PbFCl-type calcium hydride bromide / LDA / formation energy: -1.6 eV/atom
monoclinic TiMo$_{6}$ (#12), (110)-oriented surface, 8.6-Å-thick slab / PBE (remark: doubtful: it includes the strain energy of another functional's geometry) / surface energy per unit area: 3.0 J/m²
orthorhombic Ba$_{4}$Ti$_{2}$PtO$_{10}$ (#64), neutral Li$_\text{i}$ center, 34-atom supercell, elemental reference states / PBE / energy of formation: 0.0 eV
tetragonal iridium dioxide (IrO$_{2}$) (#136), neutral O$_\text{i}$ center, periodic cell with 24 atoms / PBE / max. displacement of host atoms: 0.698 angstrom
monoclinic Hf$_{2}$N$_{2}$O (#12), (100)-oriented surface, 17.8-Å-thick slab / PBEsol / electron affinity: 3.0 eV
monoclinic ordered In$_{0.75}$Al$_{0.25}$N (#12) / PBEsol / lattice parameter a: 10.10 angstrom / unit cell dimension b: 4.541 angstrom / c-axis lattice parameter: 9.012 angstrom / crystallographic density D$_{x}$: 7.695 g/cc / average nearest-neighbor distance: 2.157 angstrom / β angle of the conventional unit cell: 116.8 °
monoclinic CoFe (#11), (010)-oriented surface, 16.0-Å-thick slab / PBEsol / E$_{vac}$ − E$_{F}$: 4.7 eV
α-strontium disilicide, (001)-oriented surface, 8.1-Å-thick slab / r2SCAN / E$_{vac}$ − E$_{F}$: 3.6 eV
trigonal Al$_{3}$PAs$_{2}$ (#156), (11$\bar{2}$0)-oriented surface, 10.0-Å-thick slab / PBE / ionization potential: 5.4 eV
orthorhombic Ti$_{3}$CN$_{2}$ (#71) / PBEsol / mean bond length at the C site for 6-fold coordination: 2.110 angstrom
rhombohedral ordered Ga$_{0.5}$Al$_{0.5}$As (#160), (11$\bar{2}$0)-oriented surface, 8.0-Å-thick slab / HSE06 / ionization potential: 5.6 eV
hexagonal SrLa (#187) / SevenNet-0 (machine-learned potential) / bulk elastic modulus: 18 GPa
trigonal Nb$_{2}$W$_{2}$Se$_{5}$Te$_{3}$ (#156), neutral Nb$_\text{W}$ center (site 2 of 2), 36-atom supercell, elemental reference states / LDA (remark: doubtful: it includes the strain energy of another functional's geometry) / energy of formation: -1.3 eV
monoclinic ordered Hf$_{0.5}$Zr$_{0.5}$O$_{2}$ (#7), (010)-oriented surface, 15.2-Å-thick slab / PBE / electron affinity: 3.6 eV
Bi1 Ge1 Sb1 Te4 (No. 160) / TPSS / m$_{e}$*: 0.10 m₀
monoclinic Os$_{4}$Cd$_{3}$Si$_{3}$ (#12) / r2SCAN / V/N: 15 Å³ per atom